Calculated properties

Calculations on RuIr5Ga4 [P4/mmm] with SevenNet-l3i5 (machine-learned potential) yield a lowest optical phonon at the zone centre (negative if imaginary) of 27.94 cm⁻¹. Calculations on B substituting for Ge in alpha-PbO2-type GeO2 [Pbcn] (1 in 8) with HSE06 yield a calculated widest gap near the Fermi level of 1.937 eV, a calculated gap between filled and empty levels of 1.857 eV, a net spin moment of the cell of 1 μB and a largest spin moment on one atom of 0.628 μB. As measured, undoped GeO2 (rutile, P42/mnm) has a band gap of 4.68 eV. Calculations on a neutral carbon vacancy in Ta2AlC [R3m] (28-atom cell) with HSE06 yield a density of states within about 0.4 eV of the Fermi level of 0.260 states/eV per atom. With optPBE-vdW, we obtain for BaMo3Se3 [P63/m] a calculated band gap of 0.00 eV. With r²SCAN, we obtain for a neutral arsenic vacancy (site 1 of 3) in In4Al2P3As3 [Pmm2] (24-atom cell) a mean outward shift of the defect site's first shell of neighbours of -0.169 Å and a largest shift of a host atom of 0.682 Å. With r²SCAN, we obtain for a substitutional sodium impurity (site 2 of 3) in open-framework Si (Si24) [Cmcm] (1 in 36) a substitution energy of 2.88 eV. Calculations on stannite Cu2HgGeS4 [I-42m] with r²SCAN yield a calculated widest gap near the Fermi level of 0.316 eV and a calculated gap between filled and empty levels of 0.316 eV. Measurements on Cu2HgGeS4 (high-temperature orthorhombic, Pmn21) find a band gap of 1.6 eV. With TM, we obtain for the (11-20) surface of Ba2Pt [R-3m] (11.3 Å film) a work function of 2.34 eV.